Computed values

## 2H-aluminum nitride, defect pair of a Ti-on-Al substitution and a Zn-on-Al substitution, charge +1, spin 1/2, about Cs symmetry, nucleus: N with 4 Al at 1.89 to 1.90 Å, 2.93 Å from the atom with the most spin, mean of 2 alike
r2SCAN on HSE06 geometries results
¹⁴N NQCC: 0.30 MHz
atomic spin population (Voronoi partitioning): 0.047 electrons